Calculated properties

short-circuited Mo(110)/Hf0.5Zr0.5O2(001)/Mo(110) capacitor with a polar Pca2_1 film, 8 cation planes thick, ordered alloy, bcc Mo strained to fit the film, abrupt single-domain model, polarization counted from cubic fluorite, with Pt in place of the metal of the electrode's first plane at its top interface, polarized toward the top interface by LDA on r²SCAN+rVV10 geometries (remark: not checked against measurements; an electrode reconstructed) => electric field across the film thickness (negative when opposing the polarisation) 7.5 MV/cm